First-principles data

Si atom jump along Si(0)–Si(2+)–O (entry 47, d(Si–Si) = 2.36 Å, θ(Si–O–Si) = 147°) in Si(001)/SiO2 interface model A / r2SCAN (VASP, relaxed, arrangements: 3, force limit: 0.015) / net energy change on hopping -1.42 eV
Si(001)/SiO2 interfacial B hop (path Si⁰-Si³⁺-O, model A, entry #5, r(Si-Si) = 2.33 Å, θ(Si-O-Si) = 131°, charge +1) / HSE06 (CP2K, on a learned potential's structure) / net energy change on hopping -0.540 eV
Si⁴⁺–O–Si⁴⁺ diffusion path of phosphorus across site 28 (Si–O–Si = 140°) in a-SiO2 structure A / r2SCAN (VASP, relaxed, arrangements: 3, force limit: 0.01) / net energy change on hopping 0.210 eV
As hopping along Si⁰-Si¹⁺-O at a Si(110)/SiO2 interface, model B (entry 29: Si-Si 2.41 Å, Si-O-Si 133°) at -1.2% strain / hybrid DFT (HSE06) / net energy change on hopping -0.250 eV